{"compound": "SnGeO3", "space_group": "P2_1/c, no. 14", "system": "negative charge carriers (e⁻)", "method": "r2SCAN + spin-orbit coupling", "S (600 K, doping 1e+18 cm⁻³) [μV/K]": -523, "S (600 K, doping 1e+19 cm⁻³) [μV/K]": -327, "S (600 K, doping 1e+20 cm⁻³) [μV/K]": -148, "S (600 K, doping 1e+21 cm⁻³) [μV/K]": -51}
{"compound": "BiCuW2O8", "space_group": "P-1", "system": "electrons", "method": "HSE06 + spin-orbit coupling", "S (600 K, doping 1e+18 cm⁻³) [μV/K]": -673, "S (600 K, doping 1e+19 cm⁻³) [μV/K]": -475, "S (600 K, doping 1e+20 cm⁻³) [μV/K]": -281, "S (600 K, doping 1e+21 cm⁻³) [μV/K]": -106}
{"compound": "Cd8Te7Se", "space_group": "F-43m, no. 216", "system": "hole carriers", "method": "r2SCAN + spin-orbit coupling", "remark": "The undoped crystal's own electrons and holes change the coefficient by 10 μV/K or more up to 10¹⁸ per cm³ at 900 K, and the second set's often at heavier doping and lower temperature too. Those values hang on the gap, and on giving electrons and holes the same relaxation time. r2SCAN usually makes a gap too narrow. HSE06 gives these bands a gap of 1.12 eV", "S (600 K, doping 1e+18 cm⁻³) [μV/K]": 568, "S (600 K, doping 1e+19 cm⁻³) [μV/K]": 372, "S (600 K, doping 1e+20 cm⁻³) [μV/K]": 186, "S (600 K, doping 1e+21 cm⁻³) [μV/K]": 56}
{"compound": "Y3In3TiS8", "space_group": "R-3m", "system": "holes", "method": "r2SCAN + spin-orbit coupling", "remark": "The undoped crystal's own electrons and holes change the coefficient by 10 μV/K or more up to 10¹⁹ per cm³ at 300 K, up to 10¹⁹ at 600 K and up to 10²⁰ at 900 K, and the second set's often at heavier doping and lower temperature too. Those values hang on the gap, and on giving electrons and holes the same relaxation time. r2SCAN usually makes a gap too narrow. HSE06 gives these bands a gap of 0.30 eV", "S (600 K, doping 1e+18 cm⁻³) [μV/K]": 66, "S (600 K, doping 1e+19 cm⁻³) [μV/K]": 79, "S (600 K, doping 1e+20 cm⁻³) [μV/K]": 90}
{"compound": "Ca3Ir(CN)3", "space_group": "P6_3/m, no. 176", "system": "negative charge carriers (e⁻)", "method": "r2SCAN + spin-orbit coupling", "remark": "The undoped crystal's own electrons and holes change the coefficient by 10 μV/K or more up to 10¹⁸ per cm³ at 900 K, and the second set's often at heavier doping and lower temperature too. Those values hang on the gap, and on giving electrons and holes the same relaxation time. r2SCAN usually makes a gap too narrow. HSE06 gives these bands a gap of 1.43 eV", "S (600 K, doping 1e+18 cm⁻³) [μV/K]": -552, "S (600 K, doping 1e+19 cm⁻³) [μV/K]": -356, "S (600 K, doping 1e+20 cm⁻³) [μV/K]": -171, "S (600 K, doping 1e+21 cm⁻³) [μV/K]": -50}
{"compound": "Ca6TeSe5", "space_group": "C2/m, no. 12", "system": "negative charge carriers (e⁻)", "method": "HSE06 + spin-orbit coupling", "S (600 K, doping 1e+18 cm⁻³) [μV/K]": -576, "S (600 K, doping 1e+19 cm⁻³) [μV/K]": -379, "S (600 K, doping 1e+20 cm⁻³) [μV/K]": -190, "S (600 K, doping 1e+21 cm⁻³) [μV/K]": -53}
{"compound": "SrRh2(SeO3)4", "space_group": "P2/m, no. 10", "system": "negative charge carriers (e⁻)", "method": "r2SCAN + spin-orbit coupling", "S (600 K, doping 1e+18 cm⁻³) [μV/K]": -770, "S (600 K, doping 1e+19 cm⁻³) [μV/K]": -571, "S (600 K, doping 1e+20 cm⁻³) [μV/K]": -373, "S (600 K, doping 1e+21 cm⁻³) [μV/K]": -179}
{"compound": "rock salt ErAs", "system": "negative charge carriers (e⁻)", "method": "HSE06", "S (600 K, doping 1e+18 cm⁻³) [μV/K]": -11, "S (600 K, doping 1e+19 cm⁻³) [μV/K]": -11, "S (600 K, doping 1e+20 cm⁻³) [μV/K]": -13, "S (600 K, doping 1e+21 cm⁻³) [μV/K]": -25}
{"compound": "SrZrSi2O7", "space_group": "P2_1/c, no. 14", "system": "negative charge carriers (e⁻)", "method": "r2SCAN + spin-orbit coupling", "remark": "The electrons are so heavy that they may hop rather than move in bands, which the calculation assumes", "S (600 K, doping 1e+18 cm⁻³) [μV/K]": -764, "S (600 K, doping 1e+19 cm⁻³) [μV/K]": -566, "S (600 K, doping 1e+20 cm⁻³) [μV/K]": -368, "S (600 K, doping 1e+21 cm⁻³) [μV/K]": -169}
{"compound": "YbZn2As2", "space_group": "P-3m1, no. 164", "system": "negative charge carriers (e⁻)", "method": "HSE06 + spin-orbit coupling", "S (600 K, doping 1e+18 cm⁻³) [μV/K]": -531, "S (600 K, doping 1e+19 cm⁻³) [μV/K]": -372, "S (600 K, doping 1e+20 cm⁻³) [μV/K]": -188, "S (600 K, doping 1e+21 cm⁻³) [μV/K]": -62}
{"compound": "SrBeF4", "space_group": "P21/c", "system": "holes", "method": "r2SCAN + spin-orbit coupling", "remark": "The holes are so heavy that they may hop rather than move in bands, which the calculation assumes", "S (600 K, doping 1e+18 cm⁻³) [μV/K]": 860, "S (600 K, doping 1e+19 cm⁻³) [μV/K]": 661, "S (600 K, doping 1e+20 cm⁻³) [μV/K]": 463, "S (600 K, doping 1e+21 cm⁻³) [μV/K]": 265}
{"compound": "Ta2O5", "space_group": "C2", "system": "electrons", "method": "HSE06 + spin-orbit coupling", "S (600 K, doping 1e+18 cm⁻³) [μV/K]": -687, "S (600 K, doping 1e+19 cm⁻³) [μV/K]": -489, "S (600 K, doping 1e+20 cm⁻³) [μV/K]": -296, "S (600 K, doping 1e+21 cm⁻³) [μV/K]": -133}
{"compound": "rock salt NdN", "system": "hole carriers", "method": "HSE06", "S (600 K, doping 1e+18 cm⁻³) [μV/K]": 532, "S (600 K, doping 1e+19 cm⁻³) [μV/K]": 455, "S (600 K, doping 1e+20 cm⁻³) [μV/K]": 271, "S (600 K, doping 1e+21 cm⁻³) [μV/K]": 134}
{"compound": "SrSnSiO5", "space_group": "C2/c, no. 15", "system": "negative charge carriers (e⁻)", "method": "HSE06 + spin-orbit coupling", "S (600 K, doping 1e+18 cm⁻³) [μV/K]": -474, "S (600 K, doping 1e+19 cm⁻³) [μV/K]": -279, "S (600 K, doping 1e+20 cm⁻³) [μV/K]": -110}
{"compound": "Cu4TiTe4", "space_group": "I-42m, no. 121", "system": "negative charge carriers (e⁻)", "method": "HSE06 + spin-orbit coupling", "S (600 K, doping 1e+18 cm⁻³) [μV/K]": -665, "S (600 K, doping 1e+19 cm⁻³) [μV/K]": -467, "S (600 K, doping 1e+20 cm⁻³) [μV/K]": -274, "S (600 K, doping 1e+21 cm⁻³) [μV/K]": -114}
{"compound": "CdIn4As4S", "space_group": "R3m, no. 160", "system": "negative charge carriers (e⁻)", "method": "r2SCAN + spin-orbit coupling", "remark": "The undoped crystal's own electrons and holes change the coefficient by 10 μV/K or more up to 10¹⁸ per cm³ at 600 K and up to 10¹⁸ at 900 K, and the second set's often at heavier doping and lower temperature too. Those values hang on the gap, and on giving electrons and holes the same relaxation time. r2SCAN usually makes a gap too narrow. HSE06 gives these bands a gap of 0.39 eV", "S (600 K, doping 1e+18 cm⁻³) [μV/K]": -124, "S (600 K, doping 1e+19 cm⁻³) [μV/K]": -74}